When Pb2Si4C3Ge3 in P3m1 (same cell size and shape as Sn2Si4C3Ge3) is calculated with GGA-PBE, the mean density of states in a window of roughly ±0.4 eV centred on E_F is 0.127 states/eV per atom. When Ge3As4 in P63/m is calculated with GGA-PBE, the mean density of states in a window of roughly ±0.4 eV centred on E_F is 0.290 states/eV per atom. When Hf7ZrN8 in P-6m2 is calculated with GGA-PBEsol, the mean density of states in a window of roughly ±0.4 eV centred on E_F is 0.239 states/eV per atom. We ran GGA-PBE on ZrTi6N7 in C2/m and found that its mean density of states in a window of roughly ±0.4 eV centred on E_F is 0.408 states/eV per atom. When VTa2NbS8 in Pmmm (-2% biaxial strain parallel to (001)) is calculated with RPBE, the mean density of states in a window of roughly ±0.4 eV centred on E_F is 0.522 states/eV per atom, the DOS spin polarization near E_F is 16.52 % and the max. atomic spin moment m_s is 1.060 μB. We ran GGA-PBE on Pd3Sb in I-4 and found that its mean density of states in a window of roughly ±0.4 eV centred on E_F is 0.383 states/eV per atom. We ran GGA-PBE on HfZrNb2O8 in P2/m (+1.6% uniaxial strain along [001], other dimensions held) (remark: doubtful) and found that its mean density of states in a window of roughly ±0.4 eV centred on E_F is 0.641 states/eV per atom. When WTaAl10 in P312 is calculated with GGA-PBE (remark: doubtful), the mean density of states in a window of roughly ±0.4 eV centred on E_F is 0.279 states/eV per atom.